Simulation summary

Crystal  Space group  Case  Method  Remark  Result  observed
CaTiGeO5  No. 15  -  DFT-HSE06  -  magnetic moment 0.00 μB per atom  -
perovskite NdRhO3  No. 62  -  DFT-HSE06  4f levels left out  calculated band gap 2.27 eV  -
Fe6Ge2Si (10-11) surface  No. 189  -  DFT-r2SCAN  -  surface energy 1.57 J/m²  -
InGa2N3  No. 36  -  Slack's formula on r2SCAN's elastic constants  -  lattice thermal conductivity at 300 K by Slack's formula 12.5 W/(m K)  -
ZnS (zinc sulfide)  No. 160  -  B3LYP  -  magnetic moment 0.00 μB per atom  -
Mg2CdO3  No. 71  -  DFT-r2SCAN  -  magnetic moment 0.00 μB per atom  -
Sr2Rh12Bi7  No. 174  -  DFT-r2SCAN  -  magnetic moment 0.00 μB per atom  -
Ba3TaO6  No. 12  -  Meep, on r2SCAN  -  wire-grid extinction ratio at 365 nm 0.1 dB; wire-grid transmittance at 365 nm 96 %  -
SrPd2Ge2  No. 139  -  DFT-r2SCAN  -  calculated band gap 0.00 eV  band gap 0 eV (ThCr2Si2 type, a metal, no gap)
Al2SnO4  Ama2  -  HSEsol  -  calculated least direct gap 4.60 eV; density 4.09 g/cm³; energy above competing phases 120 meV/atom  -
Rb2Mg2S3  No. 12  -  perturbation theory (r2SCAN)  -  electronic permittivity, as AMSET was given it 3.4  -
Ba3MgIr2O9  No. 194  -  DFT-r2SCAN  -  density 7.77 g/cm³; energy above competing phases 1 meV/atom; cohesive energy 5.31 eV/atom; states at Fermi level 0.30 per eV per atom  -
Mg3ZnTe4  I-42m  temperature: 300  DFT-r2SCAN  -  lattice thermal conductivity in its best direction at 300 K by the Boltzmann equation in r2SCAN 12.16 W/(m K); mean lattice thermal conductivity with one isotope of each element at 300 K by the Boltzmann equation in r2SCAN 12.56 W/(m K); share of the heat-carrying phonons' scattering that is by four-phonon collisions at 300 K by the Boltzmann equation in r2SCAN 17.1 %; free path beyond which half of the heat is carried at 300 K by the Boltzmann equation in r2SCAN 234.8 nm; lattice thermal conductivity along a at 300 K by the Boltzmann equation in r2SCAN 12.16 W/(m K); lattice thermal conductivity along b at 300 K by the Boltzmann equation in r2SCAN 12.16 W/(m K)  -
OsIr3  Pm-3m  -  DFT-r2SCAN  -  magnetic moment 0.00 μB per atom  -
Mo3Re2C (310) surface  No. 213  -  DFT-r2SCAN  -  surface energy 2.92 J/m²  -
ordered Sc0.25Ga0.75N  No. 8  temperature: 300, mass of: Sc, mass: 88.9  Boltzmann equation in r2SCAN, with Sc's mass set to 88.9  -  mean lattice thermal conductivity at 300 K by the Boltzmann equation in r2SCAN, with one element's mass changed 71.36 W/(m K); lattice thermal conductivity in its best direction at 300 K by the Boltzmann equation in r2SCAN, with one element's mass changed 87.37 W/(m K); lattice thermal conductivity in its worst direction at 300 K by the Boltzmann equation in r2SCAN, with one element's mass changed 60.23 W/(m K); ratio of the best direction's lattice thermal conductivity to the worst's at 300 K by the Boltzmann equation in r2SCAN, with one element's mass changed 1.45; mean lattice thermal conductivity with one isotope of each element at 300 K by the Boltzmann equation in r2SCAN, with one element's mass changed 76.91 W/(m K); mean width of the phonons, as a share of their frequency, at 300 K by the Boltzmann equation in r2SCAN, with one element's mass changed 0.40 %  -
infinite-layer SrFeO2  No. 123  -  r2SCAN+U  -  magnetic moment 0.00 μB per atom  -
Ba3Al3N5  No. 2  -  Slack's formula on r2SCAN's elastic constants  -  lattice thermal conductivity at 300 K by Slack's formula 3.1 W/(m K)  -
Y5GaTe5  No. 12  -  DFT-HSE06  -  formation energy -1.48 eV per atom  -
Cs2SiSe3  C2/m  -  r2SCAN+rVV10  -  density 4.05 g/cm³; energy above competing phases -33 meV/atom; cohesive energy 3.60 eV/atom  -
gamma-Cu3SbS3 (001) surface  -  -  r2SCAN+rVV10  -  surface energy 0.56 J/m²  -
SrTi(BO3)2  No. 148  -  Boltzmann equation in r2SCAN  -  share of the lattice thermal conductivity that is tunnelling between modes at 300 K by the Boltzmann equation in r2SCAN 6.77 %; ratio of the lattice thermal conductivity in r2SCAN at 300 K in the best direction to that in the worst 1.93; lattice thermal conductivity in r2SCAN at 300 K in the worst direction 3.40 W/(m K); mean width of the phonons, as a share of their frequency, in r2SCAN at 300 K 2.3 %; mean lattice thermal conductivity at 300 K by the Boltzmann equation in r2SCAN 5.51 W/(m K)  -
Pr3Co13B2 (10-10) surface  No. 191  -  DFT-r2SCAN  -  surface energy 1.76 J/m²  -
K2GeTe4  No. 14  gap: HSE06, wavelength: 589, thickness: 500  DFT-r2SCAN  -  calculated Kane energy of the transition across the least direct gap 0.08 eV  -